Task: estimate the DFT-PBE result for the (100) surface of VCoSi (Pnma) (11.9 Å film).
Answer: γ_surf 3.10 J/m2

Q: What does DFT-r2SCAN give for a CaC2-type barium dioxide(110) slab (16.0 Å film)?
A: The γ_surf is 0.49 J/m2.

Task: estimate the DFT (LDA) result for a PtPdNi2(110) slab (Pmmm) (4.3 Å film) (remark: doubtful: it includes the strain energy of another functional's geometry).
Answer: γ_surf 2.18 J/m2

Q: What does DFT-PBE give for a TiNbRu2(110) slab (P4/mmm) (4.3 Å film)?
A: The γ_surf is 2.14 J/m2.

Task: estimate the DFT-PBEsol result for the (001) surface of Sc2AlN3 (I4/mmm) (19.5 Å film).
Answer: γ_surf 1.06 J/m2

Task: estimate the PET-OMat-S (machine-learned potential) result for a Li2Sn5(100) slab (P4/mbm) (10.2 Å film).
Answer: γ_surf 0.41 J/m2

Q: What does DFT-r2SCAN give for an InGa2As3(100) slab (I-4m2) (4.2 Å film)?
A: The γ_surf is 0.52 J/m2.

Q: What does DFT (LDA) give for a Co3NiCu2(100) slab (C2/m) (6.2 Å film)?
A: The γ_surf is 2.74 J/m2.

Q: What does PET-OMat-S (machine-learned potential) give for the (11-20) surface of MgZn4Te5 (R3m) (4.3 Å film)?
A: The γ_surf is 0.20 J/m2.

Task: estimate the DFT-r2SCAN result for a NaYAgIn(110) slab (P4mm) (10.3 Å film) (remark: doubtful: it includes the strain energy of another functional's geometry).
Answer: γ_surf 0.66 J/m2

Q: What does DFT-PBE give for the (110) surface of zinc-blende HfC (F-43m) (8.8 Å film) (remark: doubtful: it includes the strain energy of another functional's geometry)?
A: The γ_surf is 1.96 J/m2.
As measured, HfC (phase not stated) has a mean surface energy of 1.825 J/m² (1773 K, multiphase equilibrium).

Q: What does PW91 give for a TiIrO4(010) slab (Cmmm) (9.8 Å film) (remark: doubtful: it includes the strain energy of another functional's geometry)?
A: The γ_surf is 0.93 J/m2.